CdPb3SSe3 (space group #71), Imm2 ordered phase, 42% dissimilar pairs
functional: DFT-r2SCAN
cell volume per atom: 27 Å³ per atom

zirconium titanium vanadium selenide (ZrTiVSe6) (space group #8)
functional: HSE06+D3(BJ)
cell volume per atom: 22 Å³ per atom